## GaN (gallium mononitride), Sr-for-Ga substitution, charge +1, spin 1, about Cs symmetry, nucleus: Ga with 4 N at 1.92 to 1.96 Å, 1.96 Å from the atom with the most spin, mean of 2 alike
DFT-HSE06 results
remark: the isotropic part lacks core polarization
principal value of A(⁶⁹Ga) closest to zero: -45.3 MHz
gallium-69 hyperfine parameter along the principal axis of second-strongest coupling: -46.8 MHz
largest-magnitude principal value of the ⁶⁹Ga hyperfine tensor: -47.9 MHz